DFT results

| compound | symmetry | method | energy of mixing from KNa2NiO2 and KLi2NiO2 in the I4/mmm structure [meV/atom] |
|---|---|---|---|
| K1 Li1 Na1 Ni1 O2 | #119 | PET-OMat-S (machine-learned potential) | 36.55 |